First-principles data

transition state of the gas-phase ligand exchange Co(acac)2 + Si2H6 → CoH(acac) + CH3C(O)CHC(CH3)OSiH2SiH3, quartet path; acac: acetylacetonate; ωB97X-D3(BJ); Co-O distance (breaking bond): 2.01 Å; Co-O Mayer bond order (breaking bond): 0.58; Si-H distance (breaking bond): 1.68 Å; Si-H Mayer bond order (breaking bond): 0.51; Co-H distance (forming bond): 1.72 Å; Co-H Mayer bond order (forming bond): 0.43